Q: What does DFT-r2SCAN give for AlCo4Fe4MnTi3Si3 (P4/mmm) (remark: the magnetic order is undecided)?
A: The largest local moment is 3.24 μB, the μ_0M_s is 0.38 T, the absolute spin polarisation at the Fermi level is 100 % and the lowest energy among non-FM spin configurations, referenced to FM is 2 meV per magnetic atom.